When L11 NiCu is calculated with PBEsol, the average volume per atom is 10.8 Å³/atom.
We ran MACE-MPA-0 (machine-learned potential) on Zr6AlSiC4 (space group P-6m2) and found that its VRH shear modulus G is 114.8 GPa, its isotropic Young's modulus in the Voigt–Reuss–Hill (VRH) scheme is 282.5 GPa, its C11 is 324.5 GPa, its C12 is 101.3 GPa, its C13 is 100.6 GPa and its C33 is 315.6 GPa.
When WMoO4 (space group P-421m) is calculated with PET-MAD-S 1.6 (machine-learned potential), the VRH shear modulus G is 131.7 GPa, the isotropic Young's modulus in the Voigt–Reuss–Hill (VRH) scheme is 336.8 GPa, the C11 is 358.0 GPa, the C12 is 260.6 GPa, the C13 is 145.7 GPa and the C33 is 463.3 GPa.
We ran PBE on HfAu2 (space group I4/mmm) and found that its electronic DOS in a window of about ±0.2 eV centered on the Fermi energy is 0.481 states/eV per atom and its average Fermi velocity is 3.049 10⁵ m/s.
When GaB2N2P (space group P3m1) (at 16 GPa) is calculated with GLLB-SC, the electron effective mass m* is 0.44 mₑ.
When tetragonal LaOF is calculated with r²SCAN, the theoretical bandgap is 4.74 eV.
We ran PBE on NdNiGe3 (space group Cmmm) and found that its lattice parameter a is 4.154 angstrom, its b-axis lattice constant is 21.91 angstrom and its lattice parameter c is 4.185 angstrom.
When Ti5C2N3 (space group I4/mmm) (+0.5% biaxial strain parallel to (110)) is calculated with PBE, the electronic DOS in a window of about ±0.2 eV centered on the Fermi energy is 0.340 states/eV per atom, the total energy per atom referenced to zero strain is 0.984 meV per atom and the mean in-plane normal stress in the tension-positive convention is 3.009 GPa.
We ran PET-OMAD-S (machine-learned potential) on GeSiN2O (space group Cc) (+1% biaxial strain in the (100) plane) and found that its total energy per atom referenced to zero strain is 2.176 meV per atom and its mean in-plane normal stress in the tension-positive convention is 2.556 GPa.
We ran PET-OMat-S (machine-learned potential) on ZrTaC2 (space group R-3m) and found that its relative energy E_rel (reference: P-3m1 ordering) is -46.18 meV per atom.
We ran PET-OMat-S (machine-learned potential) on Cd5Se4Te (space group I-4m2) and found that its average volume per atom is 31.1 Å³/atom.
We ran PBE on AlIn3As4 (space group P-43m) and found that its volumetric mass density is 4.996 g/cm^3, its mean nearest-neighbour distance is 2.569 angstrom, its lattice parameter a is 6.065 angstrom and its mean distance d_avg of the 4 nearest atoms from the As site is 2.628 angstrom.
We ran SevenNet-0 (machine-learned potential) on LuInO3 (space group P63/mmc) and found that its energy per atom referenced to the C2/m structure is -25.34 meV per atom.
When LaLuAl2O6 (space group P4/mmm) (at 1.5 GPa) is calculated with PBE, the volume change is -0.744 %.
When Pt5Ni3Ge2Si6 (space group Pm) (uniaxial strain ε = -1.2% along [100]) is calculated with PBE, the lattice parameter a is 5.476 angstrom, the b-axis lattice constant is 3.560 angstrom, the lattice parameter c is 11.91 angstrom, the volumetric mass density is 10.48 g/cm^3, the mean nearest-neighbour distance is 2.384 angstrom and the d_min(Pt–first shell) is 2.395 angstrom.
We ran PBEsol on BeZnSeTe (space group P3m1) (remark: without LO-TO splitting) and found that its ω_max(Γ) is 460 cm⁻¹.
We ran LDA on L21 Ni2CuSn and found that its ΔH_f is -0.19 eV/atom.
When vacancy-ordered double perovskite K2PtBr6 is calculated with r²SCAN, the lattice parameter a is 10.37 angstrom, the volumetric mass density is 4.485 g/cm^3, the mean nearest-neighbour distance is 2.747 angstrom, the d_min(Pt–first shell) is 2.483 angstrom and the maximum first-shell Pt–neighbour separation r_max is 2.483 angstrom. Experimentally, K2PtBr6 (Fm-3m) has a = 10.293 Å (K2PtCl6 type) and a density of 4.66 g/cm³ (297 K).
When HfWN2 (space group P-6) is calculated with SevenNet-l3i5 (machine-learned potential) (remark: without LO-TO splitting), the ω_max(Γ) is 671 cm⁻¹.
We ran PBE on Cu6SnGe (space group Pmm2) and found that its electronic DOS in a window of about ±0.2 eV centered on the Fermi energy is 0.255 states/eV per atom.
We ran PBE on Ni4Si3Ge (space group Pm) (-2.25% biaxial strain in the (010) plane) and found that its average volume per atom is 12.4 Å³/atom.
We ran WC on CoAl (space group Pm-3m) (on the lattice of RuAl) and found that its electronic DOS in a window of about ±0.2 eV centered on the Fermi energy is 0.563 states/eV per atom, its average Fermi velocity is 2.461 10⁵ m/s and its highest spin moment of any atom is 0.000 μ_B.
We ran TPSS on K4ZnP2 (space group C2221) (+4.5% biaxial strain in the (001) plane, other dimensions held) and found that its electron effective mass m* is 0.25 mₑ.
We ran r²SCAN on TaNb2N3 (space group P-6m2) (remark: doubtful) and found that its electronic DOS in a window of about ±0.2 eV centered on the Fermi energy is 0.058 states/eV per atom.